{"compound": "Ag(BF4)F", "space_group": "P4/n", "method": "r²SCAN+rVV10", "density [g/cm³]": 4.15, "energy above competing phases [meV/atom]": -37, "cohesive energy [eV/atom]": 4.29}
{"compound": "Au1 Se3 W1", "space_group": "P3̄m1", "method": "r²SCAN+rVV10", "formation energy [eV/atom]": -0.25}
{"compound": "Bi1 Fe1 Mn1 O6 Sr1", "space_group": "R3", "method": "classical Monte Carlo in a field (on HSE06's couplings and r²SCAN+U's moments)", "peak entropy change in 5 T per volume [mJ/(cm³ K)]": 33, "peak entropy change in 5 T [J/(kg K)]": 4.7}
{"compound": "C2 Li1 N4 Ti1", "space_group": "Pbcn", "method": "r2SCAN", "density [g/cm³]": 2.64, "energy above competing phases [meV/atom]": 102, "cohesive energy [eV/atom]": 5.72, "states at Fermi level [per eV per atom]": 0.08}
{"compound": "Mg1 O6 W2", "space_group": "Pmn2₁", "method": "r²SCAN+U", "formation energy [eV/atom]": -2.27}
{"compound": "Co3 Fe2 Ge1", "space_group": "P3̄m1", "method": "r2SCAN", "formation energy [eV/atom]": -0.20}
{"compound": "As1 Hg1 Na1", "space_group": "P6̄2m", "method": "r²SCAN+rVV10", "net magnetic moment [μB/atom]": 0.00}
{"compound": "Al5 Fe1 Pd1 Rh3", "space_group": "P4mm", "method": "r2SCAN", "volume [Å³/atom]": 13.1}